{"formula": "Mg3Ca", "sg": "P6_3/mmc", "case": "(10-11) surface plane, 15.7 Å film", "xc": "PET-OMAD-S (machine-learned potential)", "surface energy [J/m^2]": 0.7}
{"formula": "NiInO3", "sg": "R3c", "case": "(11-20) surface plane, 5.2 Å film", "xc": "r2SCAN", "surface energy [J/m^2]": 1.1}
{"formula": "IrBa2O3", "sg": "Immm", "case": "(010) surface plane, 4.0 Å film", "xc": "HSE06", "remark": "doubtful: it includes the strain energy of another functional's geometry", "surface energy [J/m^2]": 0.7}
{"formula": "AlCaAsO", "sg": "P6_3mc", "case": "(11-20) surface plane, 9.7 Å film", "xc": "HSE06", "surface energy [J/m^2]": 0.8}
{"formula": "K2HgGeSe4", "sg": "I-42m", "case": "(100) surface, 15.9 Å film", "xc": "HISS", "remark": "doubtful: it includes the strain energy of another functional's geometry", "surface energy [J/m^2]": 0.2}
{"formula": "D019 Ti3Sn", "sg": "P63/mmc", "case": "(0001) surface, 9.4 Å film", "xc": "PET-MAD-S 1.6 (machine-learned potential)", "surface energy [J/m^2]": 1.7}
{"formula": "Sr2ZnAl3", "sg": "Cm", "case": "(010) surface, 11.7 Å film", "xc": "r²SCAN+D3(BJ)", "surface energy [J/m^2]": 1.1}
{"formula": "BiSn2Au", "sg": "R3m", "case": "(11-20) surface plane, 8.5 Å film", "xc": "r2SCAN", "surface energy [J/m^2]": 0.4}
{"formula": "Sc6O5", "sg": "C2/m", "case": "(010) surface plane, 9.4 Å film", "xc": "MACE-MPA-0 (machine-learned potential)", "surface energy [J/m^2]": 1.4}
{"formula": "TaIr2", "sg": "Cmmm", "case": "(010) surface, 12.0 Å film", "xc": "SCAN+rVV10", "remark": "doubtful: it includes the strain energy of another functional's geometry", "surface energy [J/m^2]": 3.7}
{"formula": "NbTa2HfN4", "sg": "P3m1", "case": "(11-20) surface plane, 7.5 Å film", "xc": "LDA", "remark": "doubtful: it includes the strain energy of another functional's geometry", "surface energy [J/m^2]": 3.2}
{"formula": "TiCs2Br5I", "sg": "I4mm", "case": "(100) surface plane, 11.5 Å film", "xc": "PBEsol", "surface energy [J/m^2]": 0.1}